First-principles data

DFT (PBE) gives the (100) surface of RuAl2 (space group I4/mmm) (6.2 Å film) (remark: doubtful: it includes the strain energy of another functional's geometry) a specific surface energy of 2.43 J/m^2.
DFT (PBEsol) predicts that the SnSi2CGe2(100) surface (space group Imm2) (d_slab = 5.6 Å) has a calculated band gap of 0.00 eV.